aqueous conversion of [Cd(C5H7O2)(OH)(H2O)2] (distorted trigonal bipyramidal, singlet, ligand bound by 2 carbonyl O) to [Cd(C5H7O2)(OH)(H2O)] (tetrahedral, singlet, ligand bound by 2 carbonyl O), balanced by liquid water; ligand, in any protonation state: acetylacetonate
functional: ωB97M-V/SMD//B3LYP-D4 with no outer waters
remark: not checked against measurements
change in standard Gibbs free energy at 25 °C: -0.5 kJ/mol

the aqueous conversion of [Co(C6H18N4)(H2O)2]²⁺ (octahedral, quartet, ligand bound by 4 amine N) to [Co(C6H18N4)(H2O)]²⁺ (square pyramidal, doublet, ligand bound by 4 amine N), balanced by liquid water; ligand, in any protonation state: triethylenetetramine
functional: LC-ωPBE-D3(BJ)/SMD//B3LYP-D4 with no outer waters
remark: not checked against measurements
change in standard Gibbs free energy at 25 °C: -4.7 kJ/mol

aqueous conversion of [Hg(NH2OH)(OH)(H2O)2]⁺ (distorted seesaw, singlet, ligand bound by 1 amine N, protonated at O on N) to [Hg(NH2OH)(OH)(H2O)]⁺ (T-shaped, singlet, ligand bound by 1 amine N, protonated at O on N), balanced by liquid water; ligand, in any protonation state: hydroxylamine
functional: PBE0-D3(BJ)/SMD//B3LYP-D4 with no outer waters
remark: not checked against measurements
change in standard Gibbs free energy at 25 °C: -4.4 kJ/mol

aqueous conversion of [Bi(CH3N5)(OH)2(H2O)3]⁺ (distorted octahedral, singlet, ligand bound by 1 ring N, protonated at ring N) to [Bi(CH3N5)(OH)2(H2O)2]⁺ (square pyramidal, singlet, ligand bound by 1 ring N, protonated at ring N), balanced by liquid water; ligand, in any protonation state: 5-aminotetrazolate
functional: ωB97M-V/SMD//B3LYP-D4 with no outer waters
remark: not checked against measurements
change in standard Gibbs free energy at 25 °C: -12.2 kJ/mol

aqueous conversion of [Zr(C2H4NO2)(OH)2(H2O)3]⁺ (pentagonal bipyramidal, singlet, ligand bound by 1 amine N and 1 carboxyl O) to [Zr(C2H5NO2)(OH)3(H2O)]⁺ (octahedral, singlet, ligand bound by 2 carboxyl O, protonated at amine N), balanced by liquid water; ligand, in any protonation state: glycinate
functional: LC-ωPBE-D3(BJ)/SMD//B3LYP-D4 with no outer waters
remark: not checked against measurements
change in standard Gibbs free energy at 25 °C: 2.7 kJ/mol

aqueous conversion of [Ca(C6H5O2)(H2O)5]⁺ (pentagonal bipyramidal, singlet, ligand bound by 1 phenolic O and 1 phenolic OH, protonated at coordinated phenolic O) to [Ca(C6H5O2)(H2O)6]⁺ (dodecahedral, singlet, ligand bound by 1 phenolic O and 1 phenolic OH, protonated at coordinated phenolic O), balanced by liquid water; ligand, in any protonation state: catecholate
functional: LC-ωPBE-D3(BJ)/SMD//B3LYP-D4 with no outer waters
remark: not checked against measurements
change in standard Gibbs free energy at 25 °C: 9.4 kJ/mol

the aqueous conversion of [Cu(C4H2O4)(H2O)2]⁻ (T-shaped, singlet, ligand bound by 1 carboxyl O) to [Cu(C4H3O4)(OH)]⁻ (linear, singlet, ligand bound by 1 carboxyl O, protonated at carboxyl O), balanced by liquid water; ligand, in any protonation state: maleate
functional: LC-ωPBE-D3(BJ)/SMD//B3LYP-D4 with no outer waters
remark: not checked against measurements
change in standard Gibbs free energy at 25 °C: -5.1 kJ/mol

aqueous conversion of [In(H3SiO4)2(H2O)5]⁺ (pentagonal bipyramidal, singlet, ligand bound by 2 O, protonated at O ×6) to [In(H3SiO4)2(H2O)4]⁺ (octahedral, singlet, ligand bound by 2 O, protonated at O ×6), balanced by liquid water; ligand, in any protonation state: silicate
functional: LC-ωPBE-D3(BJ)/SMD//B3LYP-D4 with no outer waters
remark: not checked against measurements
change in standard Gibbs free energy at 25 °C: -29.6 kJ/mol

the aqueous conversion of [Sn(C6H4O2)2(H2O)2] (octahedral, singlet, ligand bound by 4 phenolic O) to [Sn(C6H4O2)(C6H5O2)(OH)(H2O)2] (octahedral, singlet, ligand bound by 3 phenolic O, protonated at phenolic O), balanced by liquid water; ligand, in any protonation state: catecholate
functional: ωB97M-V/SMD//B3LYP-D4 with 12 explicit outer waters and a learned potential's vibrations
remark: not checked against measurements; unsure by about 10 kJ/mol
change in standard Gibbs free energy at 25 °C: 21.0 kJ/mol

aqueous conversion of [Ti(C4H4O6)(H2O)4]⁺ (octahedral, doublet, ligand bound by 1 alcohol O and 1 carboxyl O, protonated at alcohol O and carboxyl O) to [Ti(C4H5O6)(OH)(H2O)4]⁺ (octahedral, doublet, ligand bound by 1 carboxyl O, protonated at alcohol O ×2 and carboxyl O), balanced by liquid water; ligand, in any protonation state: L-tartrate
functional: PBE0-D3(BJ)/SMD//B3LYP-D4 with no outer waters
remark: not checked against measurements
change in standard Gibbs free energy at 25 °C: 23.9 kJ/mol

aqueous conversion of [VO(SO4)(H2O)4] (distorted octahedral, doublet, ligand bound by 1 sulfuryl O) to [VO(SO4)(H2O)2] (square pyramidal, doublet, ligand bound by 2 sulfuryl O), balanced by liquid water; ligand, in any protonation state: sulfate
functional: r2SCAN-D4/SMD//B3LYP-D4 with no outer waters
remark: not checked against measurements
change in standard Gibbs free energy at 25 °C: 3.7 kJ/mol

aqueous conversion of [WF2(OH)4]²⁻ (octahedral, triplet) to [WO2F2]²⁻ (square planar, singlet), stoichiometry completed with H₂O(l)
functional: ωB97M-V/SMD//B3LYP-D4 with no outer waters
remark: not checked against measurements
change in standard Gibbs free energy at 25 °C: 23.0 kJ/mol

the aqueous conversion of [CrO3(H3PO4)] (tetrahedral, singlet, ligand bound by 1 phosphoryl O, protonated at phosphoryl O ×3) to [CrO2(H2PO4)(OH)] (tetrahedral, singlet, ligand bound by 1 phosphoryl O, protonated at phosphoryl O ×2), balanced by liquid water; ligand, in any protonation state: phosphate
functional: PBE0-D3(BJ)/SMD//B3LYP-D4 with no outer waters
remark: not checked against measurements
change in standard Gibbs free energy at 25 °C: 7.3 kJ/mol

aqueous conversion of [Co(H2PO4)2(H2O)4]⁺ (octahedral, singlet, ligand bound by 2 phosphoryl O, protonated at phosphoryl O ×4) to [Co(H2PO4)(H3PO4)(OH)(H2O)2]⁺ (trigonal bipyramidal, quintet, ligand bound by 2 phosphoryl O, protonated at phosphoryl O ×5), balanced by liquid water; ligand, in any protonation state: phosphate
functional: r2SCAN-D4/SMD//B3LYP-D4 with no outer waters
remark: not checked against measurements
change in standard Gibbs free energy at 25 °C: 39.7 kJ/mol

aqueous conversion of [Y(NO3)(OH)(H2O)5]⁺ (distorted dodecahedral, singlet, ligand bound by 2 O) to [Y(NO3)(OH)(H2O)6]⁺ (dodecahedral, singlet, ligand bound by 1 O), balanced by liquid water; ligand, in any protonation state: nitrate
functional: PBE0-D3(BJ)/SMD//B3LYP-D4 with no outer waters
remark: not checked against measurements
change in standard Gibbs free energy at 25 °C: 12.5 kJ/mol

aqueous conversion of [Y(C2O4)(OH)(H2O)5] (dodecahedral, singlet, ligand bound by 2 carboxyl O) to [Y(C2O4)(OH)(H2O)3] (trigonal prismatic, singlet, ligand bound by 2 carboxyl O), balanced by liquid water; ligand, in any protonation state: oxalate
functional: PBE0-D3(BJ)/SMD//B3LYP-D4 with no outer waters
remark: not checked against measurements
change in standard Gibbs free energy at 25 °C: -3.4 kJ/mol